When (cyclopentadienyl)tris(dimethylamido)zirconium adsorbed on amorphous HfO2 surface with an OH density of 6.7 nm⁻² (in-plane cell area 1.19 nm², pressure of the gas 10 Pa) is calculated with transition-state theory on optB88-vdW//r²SCAN+rVV10 (remark: not checked against measurements; includes a rearrangement of the surface; one patch of a glass that a learned potential made), the log10 θeq of the intact molecule at 250 °C, neglecting reactions is -2.5.
When tricarbonyl(2,3-dimethylbutadiene)ruthenium adsorbed on a full inhibitor layer of bis(dimethylamino)dimethylsilane (bound by SiMe2(NMe2)2 + H* → SiC4H12N* + C2H7N; 0.7 per nm²) on methylated a-SiO2 representing SiOCH, with surface densities of 2.8 nm⁻² for Si-CH3 and 1.4 nm⁻² for OH (in-plane cell area 1.45 nm², pressure of the gas 10 Pa) is calculated with transition-state theory on optB88-vdW//r²SCAN+rVV10 (remark: not checked against measurements; one patch of a glass that a learned potential made; the slab may have a lower form; with estimated vibrations), the log10 θeq of the intact molecule at 250 °C, neglecting reactions is -7.4.
When hexafluoroacetylacetone (enol) adsorbed on TiN (100), bare (in-plane cell area 1.16 nm², pressure of the gas 10 Pa) is calculated with transition-state theory on optB88-vdW//r²SCAN+rVV10 (remark: not checked against measurements), the log10 θeq of the intact molecule at 250 °C, neglecting reactions is 0.0.
When dichlorobis(cyclopentadienyl)hafnium adsorbed on a full inhibitor layer of acetic acid (bound by AcOH → C2H3O2* + ½ H2; 6.7 per nm²), less one molecule per cell, on bare Cu(111) surface (in-plane cell area 1.48 nm², pressure of the gas 10 Pa) is calculated with transition-state theory on rev-vdW-DF2//r²SCAN+rVV10 (remark: not checked against measurements; the inhibitors move aside, over an unknown barrier; with estimated vibrations), the log10 θeq of the intact molecule at 250 °C, neglecting reactions is -10.2.
We ran transition-state theory on optB88-vdW//r²SCAN+rVV10 on Mo(C6H6)2 adsorbed on amorphous Ta2O5 with 4.7 OH per nm² (1.27 nm² cell, gas at 10 Pa) (remark: not checked against measurements; a structure isn't fully relaxed; one patch of a glass that a learned potential made; the slab has a lower form) and found that its log10 θeq of the intact molecule at 250 °C, neglecting reactions is -1.5.
We ran transition-state theory on rev-vdW-DF2//r²SCAN+rVV10 on tetrakis(dimethylamido)hafnium adsorbed on a full inhibitor layer of benzotriazole (bound by benzotriazole → C6H5N3*; 2.0 per nm²), less one molecule per cell, on bare W(110) (1.48 nm² cell, gas at 10 Pa) (remark: not checked against measurements; with estimated vibrations) and found that its log10 θeq of the intact molecule at 250 °C, neglecting reactions is -1.3.
We ran transition-state theory on optB88-vdW//r²SCAN+rVV10 on MoO2Cl2 adsorbed on a full inhibitor layer of phenol (bound by phenol + OH* → C6H5O* + H2O; 3.6 per nm²), less one molecule per cell, on amorphous Al2O3 with 7.2 OH per nm² (1.11 nm² cell, gas at 10 Pa) (remark: not checked against measurements; one patch of a glass that a learned potential made; the slab has a lower form; with estimated vibrations) and found that its log10 θeq of the intact molecule at 400 °C, neglecting reactions is -4.6.
When bis(ethylbenzene)molybdenum adsorbed on a full inhibitor layer of (dimethylamino)trimethylsilane (bound by SiMe3(NMe2) → SiC5H14N* + ½ H2; 2.0 per nm²) on bare Mo(110) surface (in-plane cell area 1.54 nm², pressure of the gas 10 Pa) is calculated with transition-state theory on r²SCAN+rVV10 (remark: not checked against measurements; a structure isn't fully relaxed; with estimated vibrations), the log10 θeq of the intact molecule at 250 °C, neglecting reactions is -8.2.
We ran transition-state theory on ωB97M-V//r²SCAN+rVV10 on (cyclopentadienyl)tris(dimethylamido)hafnium adsorbed on a full inhibitor layer of methanesulfonic acid (bound by MeSO3H + NH2* → CH3SO3* + NH3; 3.4 per nm²), less one molecule per cell, on amorphous Si3N4 with surface densities of 4.3 NH2 and 4.3 NH per nm² (in-plane cell area 1.16 nm², pressure of the gas 10 Pa) (remark: not checked against measurements; one patch of a glass that a learned potential made; the slab has a lower form; with estimated vibrations) and found that its log10 θeq of the intact molecule at 250 °C, neglecting reactions is -5.4.
When tris(tert-butoxy)(hydroxy)silane adsorbed on bare Ru(0001) surface (in-plane cell area 1.01 nm², pressure of the gas 10 Pa) is calculated with transition-state theory on rev-vdW-DF2//r²SCAN+rVV10 (remark: this method missed its lab check on desorption; crowded by its periodic images), the log10 θeq of the intact molecule at 250 °C, neglecting reactions is -1.1.
When tricarbonyl(trimethylenemethane)ruthenium adsorbed on a full inhibitor layer of ethanol (bound by EtOH + OH* → C2H5O* + H2O; 4.1 per nm²), less one molecule per cell, on amorphous TiO2 surface with an OH density of 4.1 nm⁻² (in-plane cell area 1.46 nm², pressure of the gas 10 Pa) is calculated with transition-state theory on r²SCAN+rVV10 (remark: not checked against measurements; one patch of a glass that a learned potential made; with estimated vibrations), the log10 θeq of the intact molecule at 250 °C, neglecting reactions is -8.4.